Computed values

AM05 gives Va_{Au} (q = 0) in PtAuAl₄ in No. 123 (cell size N_atoms = 24) a D(E) averaged from about 0.4 eV below to about 0.4 eV above E_F of 0.390 states/eV per atom.